First-principles data

When stishovite (SiO2) (P42/mnm) is calculated with r2SCAN (remark: the crystal is unstable), the exothermicity of the reaction with ice is 0.63 eV per molecule.